DFT results

cubic iron monoaluminide (FeAl) (space group Pm-3m) (+2% [110] uniaxial strain) was studied in MEAM (force field), where its energy difference ΔE with respect to the unstrained lattice equals 1.974 meV per atom and its tension-positive uniaxial stress equals 2.587 GPa.
Within HSEsol, monoclinic As1 S2 (space group P2_1) is found to have a theoretical Eg^dir of 1.794 eV.
rhombohedral La1 Li1 Se2 (space group R-3m) was studied in MACE-MPA-0+D3(BJ) (machine-learned potential), where its stiffness matrix element C44 equals 18.89 GPa, its Poisson's ratio (Hill) equals 0.285, its aggregate compressional wave velocity VP equals 3.727 km s⁻¹, its transverse sound velocity vt of the polycrystalline aggregate equals 2.045 km s⁻¹ and its Debye temperature ΘD from the average sound velocity equals 232.7 K.
orthorhombic Mn7 Ni1 (space group Pmmm) ((001) in-plane biaxial strain of +3%) was studied in r²SCAN (remark: doubtful), where its magnetic moment equals 0.50 μB/atom.
tetragonal Ag1 Cl4 Cu2 (space group P-42m) (P = 1 GPa) was studied in vdW-DF-cx, where its electronic density of states near the Fermi level (within about 0.2 eV) equals 1.031 states/eV per atom.
Within rVV10, triclinic C12H16NiO2Se8 (space group P-1) (using the C12H16NiO2S8 cell parameters) is found to have a mean NN distance of 1.337 angstrom and an average Se-site bond length (first coordination sphere) of 1.933 angstrom.
As measured, MoO3 (orthorhombic, Pnma) has a density of 4.692 g/cm³. Within GGA-PBEsol, tetragonal molybdenum trioxide (MoO3) (space group P-42_1m) is found to have a unit-cell parameter a of 7.567 angstrom, a unit cell dimension c of 3.912 angstrom and a calculated density of 4.269 g cm⁻³.
trigonal C2 Nb1 Si1 (space group P3m1) was studied in PET-OMat-S (machine-learned potential) (remark: without LO-TO splitting), where its maximum zone-center phonon frequency (no LO-TO splitting) equals 765 cm^-1.
trigonal Ac2 H2 Se1 Te1 (space group P-3m1) was studied in SevenNet-l3i5 (machine-learned potential), where its mean atomic volume equals 23.8 Å^3/atom.
Within r²SCAN+D3(BJ), Sb4Se3Te3 (space group R-3m) is found to have a mean atomic volume of 29.7 Å^3/atom.
Within PBEsol+DMFT, tetragonal Ba2 F6 Pd1 (space group I4/mmm) is found to have a long-time d-shell moment in the paramagnet (maximum over sites) of 1.819 μ_B and a largest equal-time local magnetic moment of any d shell of 1.865 μ_B.
tetragonal Al1 Pt4 (space group I4/m) was studied in DFT-LDA, where its electronic density of states near the Fermi level (within about 0.2 eV) equals 1.046 states/eV per atom.